Formula  Symmetry  Case  Method  Remark  Result
Co2Pt intermetallic  P-3m1, #164  -  WC  -  magnetic moment per atom 1.23 μB/atom
Ge4S2SeTe  R3m, #160  R3m ordering, 10% unlike pairs  PET-MAD-S 1.6 (machine-learned potential)  -  formation energy from the elements -0.12 eV atom⁻¹
C6H12S2  P-1, #2  -  HSE06+D3  -  lattice parameter a 4.581 angstrom; b lattice parameter 9.484 angstrom; cell parameter along the c axis 10.26 angstrom; calculated density 1.205 g cm⁻³; avg. NN distance rNN 1.171 angstrom; minimum distance from S to its nearest neighbors 1.635 angstrom
ZnInGaSnN4  Aem2, #39  Cm ordering, 100% unlike pairs  r2SCAN meta-GGA  -  calculated E_gap 0.52 eV
tantalum phosphide (TaP)  Cmcm, #63  +2% biaxial strain parallel to (001)  r2SCAN meta-GGA  doubtful: two programs disagree under PBEsol  extinction coefficient at 589 nm 2.567
calcium palladium oxide (CaPdO3)  P6_3/mmc, #194  under an applied pressure of 12 GPa  DFT-LDA  -  hole effective mass (harmonic mean over directions) 1.814 m_e
Cs2BaIrO4  I-4m2  -  DFT (PBEsol)  not the ground state  average volume per atom 20.1 Å³/atom
barium lead titanium oxide (BaPbTi2O6)  Amm2, #38  under an applied pressure of 20 GPa  DFT (PBEsol)  -  lowest ω_opt(Γ) (< 0 if imaginary) 50.13 1/cm; average high-frequency dielectric constant 7.439; zero-frequency electronic refractive index (directional average) 2.728